LiBa2ReN4 (10-1) (P2_1/m), terminated by Ba over Li, from the bulk band edges by DFT-r2SCAN -> ionization potential 2.81 eV